Q: What does PBE give for Ag3Cu3Al2 (Pm)?
A: The mean distance from the Al site to its 12 nearest neighbours is 2.755 Å.